crystal & space group & system & expt. & functional & remark & result \\
\hline
M'-type GdTaO$_4$ (0 1 0) & - & film thickness 16.4 Å & - & HSE06 & - & magnetic moment 1.2 μB per atom \\
Ni$_6$TiSi$_3$Ge & #38 & - & - & MACE-MPA-0 (machine-learned potential) & - & volume 12 Å³ per atom \\
chalcopyrite CuGaS$_2$ & - & Fe$_{Cu}$, on 1 of 8 sublattice sites & - & r2SCAN & - & net spin moment of the cell 3 μB; largest spin moment on one atom 2.679 μB \\
In$_2$Ge$_2$O$_7$ & #141 & Mo$_{In}$, on 1 of 8 sublattice sites & undoped In2Ge2O7 (C2/m): band gap = 4.43 eV & HSE06 & doubtful & computed widest gap near the Fermi level 1.338 eV \\
ScOsGe & #189 & - & - & HSE06 & - & density of states within about 0.4 eV of the Fermi level 0.146 states/eV per atom \\
Fe$_2$Ga$_2$S$_5$ & #164 & - & - & v2-sregTM & not the ground state & density of states within about 0.2 eV of the Fermi level 0.487 states/eV per atom; spin polarisation near the Fermi level -63.74 %; largest spin moment on one atom 3.427 μB \\
PdNi2P & Cmcm & (010) surface, 8.3 Å film & - & PBEsol & - & surface energy 1.9 J/m² \\
Rb$_2$PdO$_2$ (0 1 0) & #36 & film thickness 11.2 Å & - & PBEsol & - & computed band gap 0.3 eV \\
Cu$_2$ZnCl$_4$ (1 0 1) & #121 & film thickness 14.2 Å & - & HSE06 & - & electron affinity 3.4 eV \\
AcTlI & - & neutral Tl$_{I}$ in a sheet, 24-atom supercell & - & HSE06 & - & computed widest gap near the Fermi level 0.400 eV; computed gap between filled and empty levels 0.400 eV; net spin moment of the cell 2 μB \\
AgCuHgSiS$_4$ (1 0 0) & #82 & film thickness 13.8 Å & - & PET-MAD-S 1.6 (machine-learned potential) & - & surface energy 0.7 J/m² \\
ScHf$_2$TaC$_4$ & #10 & neutral Sc$_{Ta}$, relative to the pure elements, supercell of 32 atoms & - & r2SCAN+rVV10 & doubtful: it includes the strain energy of another functional's geometry & formation energy 1.3 eV \\
CoPt$_2$ & #189 & Au$_{Pt}$ (12-fold site), on 1 of 18 sublattice sites & - & HSE06 & - & density of states within about 0.4 eV of the Fermi level 0.319 states/eV per atom; spin polarisation near the Fermi level -20.37 %; net spin moment of the cell 25.6 μB; largest spin moment on one atom 2.539 μB \\
CuHgSI (0 1 0) & #33 & film thickness 12.5 Å & - & PBEsol & - & computed band gap 0.8 eV \\
Ti$_7$As$_2$S$_2$ & #44 & Cl$_{S}$, on 1 of 6 sublattice sites & - & HSE06 & - & substitution energy 2.6 eV \\
A15 V$_3$Sn & - & - & - & HSE06 & - & density of states within about 0.4 eV of the Fermi level 0.888 states/eV per atom \\
ordered Mg$_{0.75}$Zn$_{0.25}$O & #15 & neutral V$_{Mg}$ (site 1 of 2), relative to the pure elements, supercell of 32 atoms & - & r2SCAN & - & formation energy 8.6 eV \\
VO$_2$ (1 0 0) & #2 & film thickness 4.6 Å & - & HSE06 & - & electron affinity 3.7 eV \\
A15 Fe (0 0 1) & - & film thickness 5.0 Å & - & HSE06 & - & density of states within about 0.2 eV of the Fermi level 0.442 states/eV per atom; spin polarisation near the Fermi level -36.53 %; largest spin moment on one atom 3.166 μB \\
Cu$_3$V$_2$O$_8$ & #2 & Zr$_{V}$, on 1 of 4 sublattice sites & - & PBEsol & doubtful: the cells may be in different spin or electronic states, so their differences needn't come from the stated change & density of states within about 0.4 eV of the Fermi level 0.335 states/eV per atom; largest spin moment on one atom 0.557 μB \\
Ti$_6$CoCu & #139 & - & - & N12 & doubtful: it includes the strain energy of another functional's geometry & formation energy -0.1 eV per atom \\
Rh$_5$Ga$_2$Ge & #55 & neutral V$_{Ga}$, 32-atom supercell & - & r2SCAN & - & density of states within about 0.4 eV of the Fermi level 0.635 states/eV per atom \\
MgZn3Ag2F10 & Cm & - & - & PBEsol & - & electron effective mass 0.47 electron masses \\
Sr$_2$TaNbO$_6$ & #123 & neutral Ta$_{i}$, relative to the pure elements, supercell of 30 atoms & - & LDA & doubtful: it includes the strain energy of another functional's geometry & formation energy 6.6 eV \\